First-principles data

gas-phase ligand-exchange intermediate (reactants RuF5 + Al(CH3)2Cl, products RuClF4 + Al(CH3)2F), quartet, with both the old and the new bonds by ωB97X-D3(BJ) -> separation of the aluminum and fluorine atoms between which the reaction forms a bond 1.77 Å, bond order (Mayer) of the Al–F bond formed on going from reactants to products 0.70
the product complex of the gas-phase ligand exchange AlF3 + SiCl(CH3)3 → AlClF2 + SiF(CH3)3, singlet by ωB97X-D3(BJ) -> r(Al–F) of the scissile bond 1.87 Å, Mayer bond index of the Al-F bond that the reaction cleaves 0.49, r(Si–Cl) of the scissile bond 4.20 Å, Mayer bond index of the Si-Cl bond that the reaction cleaves 0.00, separation of the aluminum and chlorine atoms between which the reaction forms a bond 2.10 Å, bond order (Mayer) of the Al–Cl bond formed on going from reactants to products 1.15
the reactant complex of the gas-phase ligand exchange NbH2F3 + AlH3 → NbH3F2 + AlH2F, singlet by ωB97X-D3(BJ) -> separation of the aluminum and fluorine atoms between which the reaction forms a bond 3.27 Å, bond order (Mayer) of the Al–F bond formed on going from reactants to products 0.00